2H-SnS2 (P-3m1), -3% uniaxial strain along [1-100], other dimensions held / r²SCAN+D3(BJ) / calculated band gap 1.62 eV; vs experimental value: unstrained SnS2 (hexagonal, P-3m1): band gap = 2.3 eV
NbAlCa<sub>2</sub>O<sub>6</sub> (I4/m), lattice fixed to that of Sr<sub>2</sub>AlNbO<sub>6</sub> / HSE / calculated band gap 4.78 eV
Zn<sub>3</sub>CdSTe<sub>3</sub> (R3m) / WC / calculated band gap 0.72 eV
gallium sesquisulfide (Ga<sub>2</sub>S<sub>3</sub>) (Imm2), biaxially strained by +0.5% in the (001) plane / GGA-PBEsol / calculated band gap 1.37 eV; vs experimental value: unstrained Ga2S3 (Cc): band gap = 2.8 eV
Mg<sub>5</sub>STe<sub>4</sub> (R3m) / r²SCAN0 / calculated band gap 3.71 eV
SnLiAs (R-3m) / HSE / calculated band gap 0.00 eV
Zr<sub>2</sub>HfSe<sub>3</sub>Te<sub>3</sub> (P3m1), P = 1.5 GPa / r²SCAN+rVV10 / calculated band gap 0.00 eV
Pb<sub>2</sub>Cd<sub>2</sub>SeTe<sub>3</sub> (R3m) / HSE / calculated band gap 1.35 eV
GaMoTa<sub>2</sub> (P4/mmm) / GGA-PBEsol / calculated band gap 0.00 eV
SrPtTe (I41md), on the lattice of BaPtTe / SCAN+rVV10 / calculated band gap 0.00 eV
SnNi<sub>2</sub>Sb (P-6m2), biaxially strained by -1.2% in the (0001) plane / GGA-PBEsol / calculated band gap 0.00 eV
CoRhMo<sub>2</sub> (Pmmm), ε_[001] = +2.4%, uniaxial / HSE / calculated band gap 0.00 eV
AgKF<sub>2</sub> (P6<sub>3</sub>/mmc), biaxially strained by -3% in the (11-20) plane / BLYP / calculated band gap 1.68 eV
CaCs<sub>2</sub>Cl<sub>2</sub>I<sub>2</sub> (I4/mmm), uniaxially strained by +3% along [100], zero transverse strain / B3PW91 / calculated band gap 5.72 eV
Rb2CaMgBi2 (P-4m2) / HSE / calculated band gap 1.07 eV
Cu<sub>2</sub>SbPS<sub>8</sub> (C2) / vdW-DF3-opt2 / calculated band gap 0.66 eV
Cd<sub>2</sub>MgSe<sub>2</sub>Te (Cmc2<sub>1</sub>) / r²SCAN / calculated band gap 1.16 eV
GeBi<sub>4</sub>Te<sub>7</sub> (P-3m1), ε_[11-20] = -0.8%, uniaxial / MS-PBEl / calculated band gap 0.58 eV; vs experimental value: unstrained GeBi4Te7 (P-3m1): band gap = 0.22 eV (0 K)
ScCuSe2 (P-3m1) / GGA-PBEsol / calculated band gap 0.00 eV
Mg<sub>2</sub>TaHf (P4/mmm) / HSE12 / calculated band gap 0.00 eV
Sr3ZnO4 (Cmmm) / PBE0-1/3 / calculated band gap 4.94 eV
SnIrBaO<sub>6</sub> (P312) / HSEsol (remark: not the ground state) / calculated band gap 1.18 eV
inverse spinel dimagnesium titanate (Imma) / HISS+SOC / calculated band gap 5.15 eV
MgGeAsP (I212121) / HSE / calculated band gap 1.96 eV